{"compound": "a-InGaZnO4 obtained at a quenching rate of 3 K ps⁻¹", "system": "Zn atom (bonded to 5 O; to 4 O without the defect; 3.68 Å from the defect) at an O vacancy holding two H (charge +2; as one H on metal and a hydroxyl; the missing O was bonded to 2 In, 1 Ga and 1 Zn; nearest metals Ga at 1.9 Å, Zn at 2.1 Å, In at 2.3 Å, In at 2.5 Å and Zn at 3.3 Å)", "method": "LAK on r2SCAN geometries", "remark": "such values missed their lab check; a learned potential made the glass", "⁶⁷Zn C_Q [MHz]": 32.6}
{"compound": "beta-SiC", "system": "substitutional Pt impurity at the C site, charge +2, defect conc. 1E20 cm-3, w/o free-carrier scattering", "method": "HSE06 (partly with r2SCAN force constants) + T-matrix and Boltzmann transport", "remark": "the same calculation in r2SCAN missed its lab check on dopants that give free carriers; the defect's scattering is probably a little low; from a small supercell, whose images affect the defect strongly", "phonon thermal conductivity at 200 K [W/m·K]": 198, "phonon thermal conductivity at 400 K [W/m·K]": 148, "phonon thermal conductivity at 600 K [W/m·K]": 115}
{"compound": "monoclinic HfO2 of space group P21/c doped with Y at a 3.12% cation-site fraction and F at a 1.56% anion-site fraction", "system": "zero stress, one Hf31YO63F special quasirandom structure (SQS)", "method": "HSE06 on r2SCAN+rVV10 geometries", "remark": "not checked against measurements", "energy relative to the polar orthorhombic Pca2_1 phase [meV per formula unit]": -66.2}
{"compound": "Mo(NH2)I3* → Mo(HI)(NH)I2* on the Mo/N-terminated β-Mo2N(001) surface", "method": "optB88-vdW//rev-vdW-DF2", "remark": "this method puts whole depositions too far uphill; the program warned about an electronic state; close to its periodic image, so may depend on the cell's size; a bond is so stretched that an adsorbate may be little more than its pieces", "reaction energy for separately adsorbed reactants and products [eV]": 2.13}
{"compound": "r-TiO2 (rutile phase)", "system": "(101) film strained 50% of the way to the lattice of MoO2, space group P1, the ideal rutile cell's axes", "method": "LDA", "remark": "the same calculation in r2SCAN+rVV10 missed its lab check; its symmetry isn't settled; r2SCAN+rVV10 missed a lab check of how strain shifts anatase's soft mode; undoped rutile TiO2 comes out much too soft", "soft-mode frequency along the a axis [1/cm]": 79, "frequency of the b-polarised soft phonon [1/cm]": 80, "frequency of the soft mode polarized along c [1/cm]": 79, "relative contribution of the soft mode to the lattice dielectric constant along a": 0.52, "Δε_soft/ε_ion along b": 0.37, "fractional soft-mode contribution to ε_ion along c": 0.86}
{"compound": "hexagonal La2O3", "space_group": "P-3m1", "system": "H interstitial, charge 0, spin 1/2, about D3d symmetry, nucleus: O with 6 La at 2.72 to 2.74 Å and 1 H at 3.05 Å, 3.05 Å from the atom with the most spin, mean of 2 alike", "method": "PBEsol on HSE06 geometries", "remark": "this charge is never the stable one", "isotropic ¹⁷O hyperfine constant A_iso [MHz]": -0.97, "anisotropic ¹⁷O hyperfine coupling constant b (A∥ = a + 2b) [MHz]": -1.88, "¹⁷O NQCC [MHz]": 0.41, "integrated spin magnetization in the atom's Voronoi volume [electrons]": 0.012}
{"compound": "bixbyite In2O3", "space_group": "Ia-3", "system": "substitutional S impurity at the O site, charge +3, spin 1/2, about C1 symmetry, nucleus: In with 4 O at 2.04 to 2.11 Å and 1 S at 2.51 Å, 2.51 Å from the atom with the most spin", "method": "DD-PBE0 on HSE06 geometries", "remark": "this charge is never the stable one; the isotropic part lacks core polarization", "Fermi contact hyperfine parameter a of ¹¹⁵In [MHz]": -96.9, "b(¹¹⁵In) (A∥ = a + 2b) [MHz]": 14.7}
{"compound": "phosphosilicate glass with one P to eight Si (modelled as Si32P4O74)", "system": "reaction P-O + NH3 → P-NH2 + H-O of one molecule with one P-O bond, at one 1.58 Å bond picked for a low product, with the attacked P bonded to 4 O, and the leaving O to 1 P and 1 Si at an angle of 147° to the bond, with the molecule beside it, before it reacts", "method": "r2SCAN+rVV10", "remark": "the glass is a bond-switching model; other bonds change too", "P–O distance (attacked atom to leaving atom) [Å]": 1.58, "r(P_attacked–N_molecule) [Å]": 3.76, "separation between the incoming molecule's N and the transferred H [Å]": 1.02, "d(O_leaving–H_transferred) [Å]": 4.21}